First-principles data

Compound; Functional; Result
substitutional Sn on Si site 2 (5 Ti and 2 Si neighbors) in the film of the amorphous Ti0.50Si0.50/Si contact (sample 4); HSE06+SOC; "dopant segregation energy referenced to the bulk -0.535 eV; electron SBH shift -0.00634 eV"
silicon contacted by amorphous Ti0.50Si0.50 (sample 14) with In in place of Si at site 4 of plane 3 (4 neighboring Si atoms); r2SCAN (VASP, relaxed); "dopant segregation energy referenced to the bulk -1.15 eV; electron SBH shift 0.183 eV; ΔV (doped − undoped) 3.23 Å³"
substitutional C on Si site 13 (5 Ti and 4 Si neighbors) in the film of the amorphous Ti0.33Si0.67/Si contact (sample 4); r2SCAN (VASP, relaxed); "dopant segregation energy referenced to the bulk 0.423 eV; electron SBH shift -0.109 eV; ΔV (doped − undoped) -5.23 Å³"
As for Si in the film (site 4, with 6 Ti and 1 Si as neighbours) at a contact of amorphous Ti0.50Si0.50 on Si, sample 6; PET-MAD (a learned potential, unrelaxed); dopant segregation energy referenced to the bulk -0.788 eV
selenium dopant at void site 1, surrounded by 1 Ti and 6 Si atoms, in an amorphous Ti0.50Si0.50 contact layer on silicon (wide sample 7); PET-MAD (a learned potential, unrelaxed); dopant segregation energy referenced to the bulk 2.24 eV
In-for-Ge substitution at site 4 in plane 3 of the a-Ti0.33(Si,Ge)0.67-on-Si0.5Ge0.5 contact (coordination 1 Ti + 1 Ge + 3 Si, sample 4); r2SCAN (our DFT code, unrelaxed, spin orbit: False); "dopant segregation energy referenced to the bulk -0.735 eV; electron SBH shift 0.487 eV"
Ga for Si in plane 3 (site 3, with 4 Si as neighbours) at a contact of amorphous Ti0.50(Si,Ge)0.50 on Si0.5Ge0.5, wide sample 6; r2SCAN (our DFT code, unrelaxed); "dopant segregation energy referenced to the bulk -0.093 eV; electron SBH shift 0.298 eV"
Al_Si at the a-Ti0.33(Si,Ge)0.67/Si0.5Ge0.5 contact (sample 4, plane 5, site 1, neighbours: 1 Ge, 3 Si); PET-MAD (a learned potential, unrelaxed); dopant segregation energy referenced to the bulk 0.0544 eV